Simulation summary

Crystal  Symmetry  Case  Theory  Computed Eg [eV]
rocksalt PuSb  -  +2.25% biaxial strain in the (001) plane, other dimensions held  HSE06 hybrid DFT  0.0
Hf2CoGe  P21/m  -  HSE06 hybrid DFT  0.0
Cu2SnS2Te  Imm2  -  HSE06 hybrid DFT  1.0
Co6GaAl5  Cmmm  +1% biaxial strain in the (001) plane, other dimensions held  HISS  0.0